DFT results

hybrid DFT (HSE06) gives interstitial H close to the interface of HfO₂ on the Ga-terminated (001) surface of GaAs (5.4 Å into the GaAs from interface 2, the lower cation-terminated (001) face of GaAs against HfO2, bonded to 1 As + 1 Ga at charge +1, bonded to 1 Ga at charge -1) (remark: one site in one model; its depth differs with its charge) a net spin polarization N↑ − N↓ in charge state -1 of 0.00 Bohr magnetons, a shortest bond length of the H atom, to Ga, charge state -1 of 1.662 Å and an intrinsic atomic orbital (IAO) partial charge of H in charge state -1 of -0.19 e. hybrid DFT (HSE06) gives interstitial Cu near the interface of SiO2 on Si3N4 (0.5 Å into the amorphous SiO2 from interface 2, bonded to 2 N + 2 O at charge +2, bonded to 1 N + 1 O + 2 Si at charge -1) (remark: one site in one model) a net spin polarization N↑ − N↓ in charge state 0 of 1 Bohr magnetons, a shortest bond length of the Cu atom, to O, charge state 0 of 1.956 Å, an intrinsic atomic orbital (IAO) partial charge of Cu in charge state 0 of 0.81 e and a largest atomic Hirshfeld spin population, on Cu, charge state 0 of 0.35 Bohr magnetons. hybrid DFT (HSE06) gives In-on-Hf substitutional defect near the amorphous HfO₂/amorphous InGaZn₄O₇ heterointerface (distance to interface 2 = 2.0 Å, in a-HfO₂, O coordination number 8) (remark: one site in one model) a net spin polarization N↑ − N↓ in charge state +1 of 0.00 Bohr magnetons, a shortest bond length of the In atom, to O, charge state +1 of 2.106 Å and an intrinsic atomic orbital (IAO) partial charge of In in charge state +1 of 1.12 e. hybrid DFT (HSE06) gives nitrogen on the oxygen site with added fluorine near the interface of a-HfO₂ on a-In₂O₃ (a-In₂O₃ side of interface 1, d = 0.6 Å) (remark: one site in one model; its depth differs with its charge) a net spin polarization N↑ − N↓ in charge state 0 of 0.00 Bohr magnetons.